1. clean a-InGaZnO4 slab, C atom (bonded to 2 F, and to O and Ga of the surface) of intact adsorbed CF2, coverage 0.86 per nm²: r2SCAN ΔSCF on r2SCAN+rVV10 geometries (remark: its lab check passed, but had no case like this; one small patch, and a learned potential made the glass; at best metastable, as a reacted form is lower; a bond of the surface opens) C 1s BE (vs. E_vac of the adsorbate-free surface, one-point calibration to experiment) 294.94 eV